Within HSE06 on r²SCAN geometries, an O atom (bonded to 2 In and 1 Zn; 3.24 Å from the defect) at interstitial H (charge -1; as H on metal; nearest metals Ga at 1.6 Å, In at 2.2 Å, Zn at 3.5 Å, Zn at 3.8 Å and In at 4.0 Å) in amorphous InGaZnO4 of low density (4.75 g/cm³) (remark: such values missed their lab check; a learned potential made the glass; usually not the lowest form at this charge) is found to have a ¹⁷O quadrupole coupling C_Q (eQV_zz/h) of 4.32 MHz.